Calculated properties

## Ni$_2$Zn$_3$Sn(100) slab [Fd$\bar{3}$m, No. 227]
RPBE results
remark: relaxed again to a volume 9% larger than its try's
RPBE ΔE$_{ads}$(*H): -0.34 eV

## Ti7TaC8 [Fm-3m], (100) surface, slab: large
RPBE results
RPBE ΔE$_{ads}$(*H): -0.31 eV